DFT results

We ran r2SCAN ΔSCF on r2SCAN+rVV10 geometries on a surface Rh atom (bonded to 9 Rh, and to C of the adsorbate; 0.1 Å above the adsorbate-free surface's top heavy atom; one of 2 alike) beside reacted thiophene (rearranged) on pristine Rh(111) (adsorbed at a surface density of 1.01 × 10¹⁴ per cm²) (remark: its lab check passed, but had no case like this; other products may be lower) and found that its core-level Rh 3d5/2 binding energy (from the Fermi level, calibrated to one measured line) is 307.04 eV, its core-level Rh 3d5/2 binding-energy shift (relative to the substrate's own line) is -0.18 eV, its initial-state part of the Rh 3d5/2 shift (relative to the substrate's own line) is -0.40 eV and its final-state (screening) part of the Rh 3d5/2 shift (relative to the substrate's own line) is 0.22 eV.